Computed values

WRuP2 (Pmn21), (010) surface, 11.6 Å film
functional: PET-MAD-S 1.6 (machine-learned potential)
γ_surf: 2.4 J m-2

ZrTiSiGe (P21/m), (001) surface, 13.6 Å film
functional: PBEsol
γ_surf: 2.7 J m-2

matlockite (PbFCl) (P4/nmm), (100) surface, 10.2 Å thick layer
functional: LDA
remark: doubtful: it includes the strain energy of another functional's geometry
γ_surf: 0.5 J m-2

Mg2SSe(11-20) (R-3m), 9.4 Å thick layer
functional: PBEsol
γ_surf: 0.9 J m-2

NbGa3(100) (I4/mmm), 3.8 Å thick layer
functional: PBEsol
γ_surf: 1.8 J m-2

W2MoN3(11-20) (P-6m2), 5.7 Å thick layer
functional: PBEsol
γ_surf: 2.1 J m-2

In4NPAs2(010) (Cm), 4.1 Å thick layer
functional: r2SCAN
remark: doubtful: it includes the strain energy of another functional's geometry
γ_surf: 0.5 J m-2

CdHgSeTe(11-20) (R3m), 9.1 Å thick layer
functional: MACE-MPA-0+D3(BJ) (machine-learned potential)
γ_surf: 0.3 J m-2

GaAlNAs(11-20) (R3m), 5.4 Å thick layer
functional: PBEsol
γ_surf: 0.6 J m-2

HfTaC2(11-20) (R-3m), 9.5 Å thick layer
functional: PBE
remark: doubtful: it includes the strain energy of another functional's geometry
γ_surf: 3.7 J m-2

SnO2(0001) (P3221), 8.4 Å thick layer
functional: r2SCAN
γ_surf: 0.6 J m-2

TaW2Si6(100) (C2/m), 7.9 Å thick layer
functional: r2SCAN
γ_surf: 2.4 J m-2

half-Heusler TiCoSb (F-43m), (110) surface, 8.3 Å film
functional: r2SCAN
γ_surf: 1.9 J m-2

Pb5SSe4(110) (I4/mmm), 6.1 Å thick layer
functional: PET-OMat-S (machine-learned potential)
γ_surf: 0.1 J m-2

Ca2PI (R-3m), (11-20) surface, 17.2 Å film
functional: AM05
remark: doubtful: it includes the strain energy of another functional's geometry
γ_surf: 0.8 J m-2

Ge5STe4(010) (Cm), 8.1 Å thick layer
functional: PET-OMat-S (machine-learned potential)
γ_surf: 0.2 J m-2